DFT results

reaction Ni(CH3CH(CH3)NCHCNCH(CH3)CH3)(iPr-dad)* → Ni(iPr-dad)* + CH3CH(CH3)NCHCNCH(CH3)CH3* on Si-terminated NiSi2(111), iPr-dad: 1,4-diisopropyl-1,4-diazabutadiene
functional: optB88-vdW//rev-vdW-DF2
remark: this method puts whole depositions too far uphill
ΔE<sub>r</sub> (each adsorbed species calculated separately): -0.45 eV

a-InGaZnO<sub>4</sub> model prepared by cooling at 270 K/ps, In atom (bonded to 4 O and 1 H; to 5 O without the defect; 2.23 Å from the defect) at an O vacancy holding one H (charge +1; as H on metal; the missing O was bonded to 2 In, 1 Ga and 1 Zn; nearest metals Ga at 1.8 Å, In at 2.2 Å, In at 2.3 Å, Zn at 2.4 Å and In at 3.6 Å)
functional: LAK on r²SCAN geometries
remark: such values missed their lab check, which had only other elements; a learned potential made the glass; the sign means little, as η is near 1
¹¹⁵In NMR quadrupolar coupling parameter C_Q: -122 MHz

Al3Ni (Pnma), interstitial Al
functional: r²SCAN + transition-state theory with r²SCAN vibrations
remark: this method missed its lab check on diffusion in compounds; its lowest form is Al on Ni's site plus Ni interstitial
log10 D<sub>d</sub> ∥ b (defect diffusivity in cm²/s, T = 300 °C): -6.1

amorphous 10:1:1 indium-gallium-zinc oxide, In atom (bonded to 5 O; to 6 O without the defect; 2.83 Å from the defect) at an O vacancy holding two H (charge +2; as one H on metal and a hydroxyl; the missing O was bonded to 3 In and 1 Zn; nearest metals In at 1.9 Å, In at 2.3 Å, Zn at 2.6 Å, In at 2.8 Å and In at 3.4 Å)
functional: LAK on r²SCAN geometries
remark: such values missed their lab check, which had only other elements; a learned potential made the glass
¹¹⁵In NMR quadrupolar coupling parameter C_Q: -298 MHz

third intermediate in the aqueous cleavage of the Si-N bond of Si(NH2)2F-NHSiH3 (a cluster model of silicon nitride) by HF, 3 further explicit waters, etchant at 1 mol/L, associative path; at this point: adduct
functional: B3LYP-D4/C-PCM
Si–N(leaving group) distance: 1.781 Å
interatomic distance between Si and O in the new bond: 1.759 Å
entering group–reaction centre–leaving group bond angle: 91 deg

dissociative electron ionisation of an isolated TeOCl<sub>2</sub> molecule giving neutral TeOCl, Cl⁺ and 2 outgoing electrons
functional: B2GP-PLYP-D3(BJ)//ωB97X-D3(BJ)
remark: not checked against measurements
thermochemical threshold at 0 K: 15.50 eV

CoH* + * → Co* + H* on Si-terminated CoSi<sub>2</sub>(111), with * a surface site
functional: rev-vdW-DF2
remark: this method puts whole depositions too far uphill
ΔE<sub>r</sub> (each adsorbed species calculated separately): -0.14 eV

free pair of neutral mercury and thallium atoms, energies in the center-of-mass system, collision at zero impact parameter, lowest state found
functional: scalar-relativistic Hartree-Fock
remark: not checked against measurements
r<sub>min</sub> at 300 eV: 1.073 Å
r<sub>min</sub> at 1000 eV: 0.810 Å
r<sub>min</sub> at 3000 eV: 0.606 Å